Within GAM, an Yb-on-Si substitution (site 2 of 2) in moganite (SiO2) (substituted fraction x = 1/12) is found to have a net magnetic moment of the simulation cell (spin only) of 2.001 μB and a maximum spin magnetic moment on a single atom of 0.732 μB.